With r²SCAN, we obtain for orthorhombic YSeO in Cmce, no. 64 a formation energy of -2.80 eV/atom.